Task: estimate the rev-vdW-DF2 result for Sb_6/β-Si3N4(0001) (bare surface) (non-reacted adsorption configuration) (remark: the same calculation in r2SCAN+rVV10 missed its lab check; a larger cell may hold a lower, longer shape; the surface is metastable, as it has a lower form; the flat form isn't level).
Answer: energy of the heaped or upright form less the flat-lying form 0.41 eV

Q: What does BEEF-vdW on rev-vdW-DF2 geometries give for an ordered monolayer of the aminosilane C15H36N2Si (O-H* + R-SiMe2(NMe2) → O-SiMe2R* + HNMe2, R = 11-aminoundecyl) on 4H-SiC (0001) bearing a single OH on each uppermost Si atom (remark: not checked against measurements; on the hexagonally stacked one of this polytype's two terraces; a small difference, which magnifies errors)?
A: The reaction energy per added molecule (on going from 2.04 to 2.44 per nm², negative if favourable) is 1.6 eV and the reaction energy per added molecule (on going from 2.44 to 3.05 per nm², negative if favourable) is -1.2 eV.

Task: estimate the BEEF-vdW on rev-vdW-DF2 geometries result for an ordered monolayer of the amine C12H27N (R-NH2 → RNH2*, R = dodecyl) on unmodified iridium (111) (5.24 molecules/nm², 1 per cell) (remark: not checked against measurements).
Answer: work function of the uncoated surface 5.72 eV

Task: estimate the r2SCAN result for an O atom (bonded to 3 In and 1 Zn at 2.11 to 2.23 Å) in indium zinc oxide (amorphous, 5 In per 1 Zn) (melt-quench model no. 6, without defects) (remark: such values missed their lab check; a learned potential made the glass).
Answer: quadrupole coupling C_Q of ¹⁷O 3.03 MHz and field-gradient asymmetry η 0.53

Q: What does rev-vdW-DF2//r2SCAN+rVV10 give for Cl2 adsorbed on the clean GaAs(110) surface (intact molecule, surface coverage 0.74 nm^-2) (remark: the same calculation in r2SCAN+rVV10 missed its lab check; at best metastable, as a reacted form is lower in r2SCAN+rVV10)?
A: The adsorption energy (negative if bound) is -0.75 eV.

Task: estimate the HSE06+rVV10 on r2SCAN+rVV10 geometries result for one Sc atom on free-standing monolayer 1H-MoTe2 with O in place of one Te of the upper face (remark: not checked against measurements; a trap on the path costs more to leave; from below, a trap on the path costs more to leave; the highest hop lies on one face, not in the crossing).
Answer: barrier to pass through the sheet from where it lands (from above) 2.46 eV and barrier to pass through the sheet from where it lands (from below) 0.59 eV

Task: estimate the r2SCAN result for the recoil ejection of Cl from the surface of reconstructed, initially unterminated m-HfO2(001) with 2 Cl substituting for each O (2.8 per nm²) (Cl sitting 2.26 Å below the top atom, 3-fold coordinated to substrate Hf, kicked straight out along the normal, lateral cell area 1.06 nm², 0 K).
Answer: mean length of its Cl-Hf bonds to the surface (before the kick) 2.85 Å, Bader charge of the kicked Cl (before the kick) -0.71 e and mean Bader charge of the Hf bonded to it (before the kick) 2.55 e

Task: estimate the HSE06 result for interstitial Co in rhombohedral BTO (remark: a lower state may be missing; not converged with the cell's size; less sure for a partly filled d or f shell; a charge may not be stable; the host's gap is unsure; this method missed its lab check).
Answer: transition level above valence band (+1/0) 3.56 eV and transition level below conduction band (+1/0) 0.60 eV